Computed values

formula; symmetry; case; theory; remark; result
MgSc2Se; R-3m; (11-20) surface, 5.4 Å film; r2SCAN+D3(BJ)-ATM; -; density of states within about 0.2 eV of the Fermi energy 1.033 states/eV per atom
ZrTiAs2; #164; -; hybrid DFT (HSE06); -; density of states within about 0.2 eV of the Fermi energy 0.267 states/eV per atom
Au2Al; #36; (010) slab, d_slab = 13.3 Å; BEEF-vdW; -; density of states within about 0.2 eV of the Fermi energy 0.275 states/eV per atom
LaCoO3; #62; (001) slab, d_slab = 10.8 Å; DFT (PBEsol); -; "density of states within about 0.2 eV of the Fermi energy 0.636 states/eV per atom; spin polarization ratio near the Fermi energy -69.78 %; maximum local spin moment 1.597 Bohr magnetons"
SrLaO4; #8; (010) slab, d_slab = 10.1 Å; HISS; -; density of states within about 0.2 eV of the Fermi energy 0.451 states/eV per atom
Sc3RuAg2; P4/mmm; (110) surface, 4.6 Å film; hybrid DFT (HSE06); doubtful; density of states within about 0.2 eV of the Fermi energy 0.563 states/eV per atom
InAl2C; #194; -; DFT (PBEsol); -; "density of states within about 0.2 eV of the Fermi energy 0.144 states/eV per atom; Hill-averaged shear modulus GH 59.69 GPa; VRH-averaged elastic modulus E 150.8 GPa; elastic stiffness coefficient c11 253.8 GPa; elastic stiffness coefficient c12 73.19 GPa; elastic stiffness coefficient c13 19.80 GPa"
Au3Sb2; -; slab cut parallel to the (0001) plane, thickness ≈ 8 Å, Ni substituted for the outermost Au; v2-sregTM; -; density of states within about 0.2 eV of the Fermi energy 0.740 states/eV per atom
Ba3Al4; #71; -; TASK; -; density of states within about 0.2 eV of the Fermi energy 0.744 states/eV per atom
HfTaNb; #156; (11-20) slab, d_slab = 7.0 Å; r2SCAN+SOC; -; density of states within about 0.2 eV of the Fermi energy 1.350 states/eV per atom
InGa2N2As; #44; (100) slab, d_slab = 6.9 Å; DFT (r2SCAN); -; density of states within about 0.2 eV of the Fermi energy 0.046 states/eV per atom
La2Au2Al; #127; (100) slab, d_slab = 11.8 Å; vdW-DF3-opt1; -; density of states within about 0.2 eV of the Fermi energy 0.732 states/eV per atom